At the r2SCAN level, tetragonal Li$_{4}$AgCl$_{5}$ (space group I4/m) shows a net magnetic moment of 0.00 μB/atom.
According to r2SCAN, hexagonal Zr$_{5}$Zn$_{3}$ (space group P6$_{3}$/mcm) has a net magnetic moment of 0.00 μB/atom.
According to r2SCAN, SrMnNiP2 (space group P4/nmm) has a net magnetic moment of 0.00 μB/atom.
According to PBE, hexagonal PrBeSi (space group P6$_{3}$/mmc) (remark: 4f moments left out) has a net magnetic moment of 0.00 μB/atom.
At the PBE level, orthorhombic Y$_{3}$Rh (space group Pnma) shows a net magnetic moment of 0.00 μB/atom.
According to r2SCAN, cubic VMnAs (space group F$\bar{4}$3m) has a net magnetic moment of 0.32 μB/atom.
At the r2SCAN level, rhombohedral Na$_{3}$AgSe$_{2}$ (space group R$\bar{3}$c) shows a net magnetic moment of 0.00 μB/atom.
At the r2SCAN level, monoclinic CaFeO$_{2}$Cl (space group C2/m) shows a net magnetic moment of 0.00 μB/atom.
At the r2SCAN level, tetragonal Cs$_{2}$RbNpO$_{5}$ (space group P4/mmm) shows a net magnetic moment of 0.00 μB/atom.
According to r2SCAN, monoclinic CdC$_{2}$O$_{5}$ (space group C2) has a net magnetic moment of 0.00 μB/atom.
At the r2SCAN level, orthorhombic SrBiCuS$_{3}$ (space group Pmmn) shows a net magnetic moment of 0.00 μB/atom.
According to r²SCAN+U, orthorhombic MnPdF$_{4}$ (space group Pmn2$_{1}$) has a net magnetic moment of 0.00 μB/atom.
At the r2SCAN level, triclinic AgSO$_{4}$ (space group P$\bar{1}$) shows a net magnetic moment of 0.00 μB/atom.
At the r²SCAN+U level, orthorhombic VOBr$_{2}$ (space group Ama2) (remark: the magnetic order is undecided) shows a net magnetic moment of 0.25 μB/atom.
At the r2SCAN level, LiFe4P (space group I422) shows a net magnetic moment of 1.68 μB/atom.
According to r2SCAN, orthorhombic WO$_{3}$ (space group Pnma) has a net magnetic moment of 0.00 μB/atom.